DFT results

- YLu₂F₃Br₆ (C2/m), uniaxial [001] strain of -1%: r2SCAN+D3(BJ) calculated E_g^dir 4.335 eV
- lithium indium diselenide (R3̄m): r2SCAN+rVV10 calculated E_g^dir 1.488 eV [measured: LiInSe2 (Pna21): band gap = 2.86 eV]